Q: What does r2SCAN give for a F interstitial (F_i) in monoclinic hafnium(IV) oxide [P2_1/c] (M_tot = 1 μ_B at q = 0, M_tot = 0 μ_B at q = -1, metastable state at q = 0) (remark: such values missed their lab check)?
A: The effective mode energy in charge state 0, one-dimensional 0/-1 configuration coordinate is 28 meV, the Franck–Condon energy EFC in final charge state -1, from the ground-state geometry of initial charge state 0 is 1.50 eV, the HR factor, q = -1, starting at the q = 0 geometry is 41, the effective mode energy in charge state -1, one-dimensional 0/-1 configuration coordinate is 32 meV and the photoluminescence linewidth at 0 K for recombination of a conduction-band electron with the defect in charge state 0 is 0.60 eV.

Task: estimate the DD-r²SCAN result for the O–H complex (O_i–H_i) in indium gallium zinc oxide [P2/m] (ordered-cation model, N↑ − N↓ equivalent to 1 μB at q = +2 and 0 μB at q = +1, q = +1 not in its lowest-energy configuration but a metastable one) (remark: the pair isn't bound at some charges; one vibration describes it poorly; such values missed their lab check).
Answer: effective mode energy in charge state +2, one-dimensional +2/+1 configuration coordinate 43 meV, HR factor, q = +1, starting at the q = +2 geometry 35, effective mode energy in charge state +1, one-dimensional +2/+1 configuration coordinate 44 meV and photoluminescence linewidth at 0 K for recombination of a conduction-band electron with the defect in charge state +2 0.47 eV